When a substitutional Ta impurity at the Nb site in Mo$_{5}$NbTi$_{2}$ in I4/mmm (1 in 4) is calculated with r²SCAN, the lattice constant a is 6.335 Å, the lattice constant c is 6.322 Å, the mean distance from the doped site to its 8 nearest neighbours is 2.747 Å and the change in volume per atom is 0.013 %. We ran GGA-PBEsol on La2CeIn2 in Immm (remark: doubtful) and found that its density of states within about 0.4 eV of the Fermi level is 2.619 states/eV per atom. We ran PBEsol+D3(BJ) on ordered In$_{2}$Te$_{0.5}$S$_{0.5}$ in C2/m (remark: doubtful: it includes the strain energy of another functional's geometry) and found that its formation energy is -0.2 eV/atom. When the (110) facet of AlAu$_{4}$Y$_{5}$ in P4/mmm (10.1 Å film) is calculated with r²SCAN, the mean distance to the nearest neighbour is 2.977 Å, the distance between the film's outermost nuclei is 7.737 Å and the shortest distance between two atoms is 2.917 Å. We ran r2SCAN+rVV10 on a substitutional P impurity at the S site (site 3 of 4) in Cd$_{4}$S$_{4}$Se$_{3}$Zn$_{3}$ in R3m (1 in 12) (remark: doubtful: the moment doesn't fit the electron count, so bands are partly filled on this k-mesh) and found that its net spin moment of the cell is 0.686 μB and its largest spin moment on one atom is 0.193 μB. When As substituting for Se in BeSe in P-3m1 (1 in 18) is calculated with r2SCAN+rVV10 (remark: doubtful: the moment doesn't fit the electron count, so bands are partly filled on this k-mesh), the net spin moment of the cell is 0.778 μB and the largest spin moment on one atom is 0.151 μB. We ran rVV10 on Mo$_{3}$S$_{5}$Te in Cm and found that its calculated band gap is 0.8 eV. When Ti3Au3Zn3Al2Ga in P-1 is calculated with r²SCAN, the density is 9.352 g/cm³, the mean distance to the nearest neighbour is 2.758 Å, the lattice constant a is 5.567 Å, the lattice constant b is 5.598 Å, the lattice constant c is 6.869 Å and the mean distance from Ga to its 12 nearest neighbours is 2.809 Å. We ran HSEsol on the (10$\bar{1}$0) facet of Ag$_{2}$BaIn$_{4}$Pd in R$\bar{3}$m (4.0 Å film) and found that its work function is 3.8 eV. When Au$_{3}$La$_{2}$Ni$_{3}$Pd in Cm is calculated with HSE (remark: doubtful: the cell and its end members may not have kept one structure), the energy of mixing from La2Ni3Pd4 and La2Ni3Au4 in the Fmmm structure is -12.15 meV/atom. When the (11$\bar{2}$0) facet of ordered InP$_{0.75}$Sb$_{0.25}$ in R3m (6.4 Å film) is calculated with DFT-LDA, the ionization potential is 5.2 eV. When the (001) surface of IrInO4 in P21/c (10.5 Å film) is calculated with GGA-PBEsol (remark: doubtful: the smearing may have much effect on the result), the work function is 5.7 eV. When a substitutional Zr impurity at the Ti site in AlAuTi in F$\bar{4}$3m (1 in 8) is calculated with PET-OMat-S+D3(BJ) (machine-learned potential), the substitution energy is -0.2 eV. We ran r2SCAN+rVV10 on the (100) facet of NbScSi in P4/nmm (5.8 Å film) (remark: doubtful) and found that its density of states within about 0.2 eV of the Fermi level is 1.137 states/eV per atom. When CuNiRhTa in I$\bar{4}$m2 is calculated with HSE (remark: doubtful: it includes the strain energy of another functional's geometry), the formation energy is -0.4 eV/atom. When a substitutional S impurity at the O site (site 4 of 4) in BaO$_{4}$Ru in P2$_{1}$/c (1 in 16) is calculated with r²SCAN, the net spin moment of the cell is 8 μB and the largest spin moment on one atom is 0.925 μB. We ran revTPSS on C$_{3}$Ge$_{2}$Sn$_{3}$ in R3m and found that its energy of mixing from Sn3Ge5 and Sn3C5 in the P-43m structure is 36.62 meV/atom. We ran PET-OMat-S+D3(BJ) (machine-learned potential) on BaCuAs in I41md and found that its formation energy is -0.7 eV/atom. When a substitutional Pt impurity at the Pd site in Ag$_{2}$Ca$_{3}$Pd in P4/mmm (1 in 4) is calculated with r²SCAN, the lattice constant a is 3.622 Å, the lattice constant c is 10.84 Å, the mean distance from the doped site to its 8 nearest neighbours is 3.039 Å and the change in volume per atom is -0.363 %. When Ir$_{3}$Ru in R$\bar{3}$m is calculated with r²SCAN, the volume is 14 Å³/atom. When SiBiTe3 in R-3 is calculated with r2SCAN+D3(BJ), the hole mass (harmonic mean over directions) is 0.609 m_e. When Rh$_{2}$Y$_{2}$Zn in C2/c is calculated with r²SCAN, the volume is 20 Å³/atom. We ran WC on a (11-20) film of CrLiSe$_{2}$ (about 7 Å thick ({110} on the underlying cubic axes), with K for the outermost Li) and found that its magnetic moment is 0.8 μB/atom. We ran r²SCAN on a substitutional Mo impurity at the Cu site (2-fold site) in paramelaconite (Cu$_{4}$O$_{3}$) (1 in 16) (remark: doubtful: the cells may be in different spin or electronic states, so their differences needn't come from the stated change) and found that its spin polarisation near the Fermi level is -20.02 % and its net spin moment of the cell is 8.922 μB.